compound & symmetry & theory & remark & top optical phonon [cm-1] \\
\hline
In2AlAsSb2 & #119 & PBEsol & without LO-TO splitting & 316 \\